DFT results

crystal, space group, case, measured, functional, remark, result
GaAlZnCoSc₄, No. 160, -, -, vdW-DF2, -, net moment 0.08 μB per atom
Fr₂TeCl₆, No. 225, "(110) biaxial strain, ε∥ = +2.4%, ε⊥ = 0", -, DFT-PBEsol, -, "median energy of the optical transitions 6.469 eV; energy relative to the unstrained cell 2.069 meV/atom; mean in-plane stress, positive in tension 0.505 GPa"
AlMnB, No. 65, -, -, MACE-MPA-0 (machine-learned potential), -, lowest optical phonon at the zone centre (negative if imaginary) 148.0 cm⁻¹
Sc4RuPd2Zn, R-3m, -, -, r2SCAN+rVV10, -, density of states within about 0.2 eV of the Fermi level 0.514 states/eV per atom
W₂NbS₂Se₄, No. 156, -, -, rev-vdW-DF2, -, volume 20.6 Å³ per atom
Nb₂C, No. 164, -, -, r2SCAN+D3(BJ)-ATM, -, density of states within about 0.2 eV of the Fermi level 0.337 states/eV per atom
CoFeSi, No. 156, +2% (11-20) biaxial strain, -, hybrid DFT (HSE06), -, calculated band gap 0.00 eV
La4BiS7, P-4m2, at 4 GPa, -, r2SCAN+SOC, -, density of states within about 0.4 eV of the Fermi level 0.215 states/eV per atom
V4AuAlSi2, P-6m2, -, -, hybrid DFT (HSE06), -, energy of formation 0.05 eV per atom
CuTcF₆, No. 148, +0.75% (0001) biaxial strain, -, DFT (r2SCAN), "doubtful: the average over energy may be far from the value at the Fermi level itself, and can even change the other way", density of states within about 0.2 eV of the Fermi level 1.504 states/eV per atom
Co₂Ru₃Mo, No. 187, -, -, MACE-MPA-0 (machine-learned potential), without LO-TO splitting, top optical phonon 216 cm⁻¹
Al₃GaBP₅, No. 160, -, -, DFT (r2SCAN), -, hole mass (harmonic mean over directions) 0.314 m_e
ScGeNO₂, No. 74, -, -, DFT-PBEsol, without LO-TO splitting, top optical phonon 747 cm⁻¹
Li₂MgSiS₄, No. 121, in the MgLi₂SiSe₄ lattice, -, DFT-PBEsol, -, calculated band gap 2.55 eV
Co₃CaSiGe₃O₁₂, No. 148, -, -, DFT-PBEsol, -, net moment 0.45 μB per atom
IrSr₂O₄, No. 10, -, "IrSr2O4 (K2NiF4 type): saturation moment per atom = 0.02 μB (in a saturating field, weak ferromagnetism of canted antiferromagnet, isothermal magnetisation)", hybrid DFT (HSE06), -, net moment 0.14 μB per atom
Hg₃MnSe₄, No. 215, -, -, MACE-MPA-0 (machine-learned potential), -, volume 29.6 Å³ per atom
anticotunnite Li₂O, -, at p = 12 GPa, -, DFT (r2SCAN), -, mean electron mass 0.99 electron masses
In3GaAl3Sb7, R3m, -, -, hybrid DFT (HSE06), -, volume 31.7 Å³ per atom
GaZn₂Ni, No. 194, -, -, vdW-DF-cx, doubtful: it includes the strain energy of another functional's geometry, energy of formation -0.25 eV per atom
Sn₂Nb₅V, No. 115, +0.8% (100) biaxial strain, -, DFT (r2SCAN), "doubtful: the cells may differ in a second way, such as a distortion that only some of them made, so their differences needn't come from the stated change", mean distance to the nearest neighbour 2.659 Å; shortest distance from Sn to its first shell of neighbours 2.918 Å; longest distance from Sn to its first shell of neighbours 2.966 Å; strain normal to the (100) plane -0.989 %
BiInTa₆, No. 200, -, -, DFT (r2SCAN), doubtful: the cell is unstable against strain in DFT, bulk modulus 182 GPa
AlTa, No. 221, -, -, MS2, doubtful, mean Fermi velocity 4.698 10⁵ m/s
TiNiSi-type PtTiGe, -, -2.25% (001) biaxial strain, -, DFT-PBEsol, -, volume 14.9 Å³ per atom
AuK₄I₂Cl, No. 2, -, -, DFT-PBEsol, -, energy of formation -1.29 eV per atom
Al₅Cu₂NiCoRu, No. 38, -2.4% axial strain in the [001] direction, -, DFT-PBEsol, -, longest distance from Co to its first shell of neighbours 3.019 Å; mean transverse strain 0.700 %
MnCoN2, I-42d, -, -, DFT-PBEsol, -, energy of formation -0.32 eV per atom
BiRh₂AsS₂, No. 4, -, -, DD-RSH-CAM, -, calculated smallest direct gap 1.456 eV
Cd₄Pb₂Se₃Te₃, No. 8, -, -, hybrid DFT (HSE06), -, energy of formation -0.50 eV per atom
Au₅W, No. 189, -1.2% (0001) biaxial strain, -, PET-OMAD-S (machine-learned potential), -, volume 16.3 Å³ per atom
C₄H₁₂Si, No. 62, at p = 6 GPa, -, DD-PBE0, -, calculated band gap 9.67 eV
Pt₅Mo, No. 189, -, -, hybrid DFT (HSE06), -, calculated band gap 0.00 eV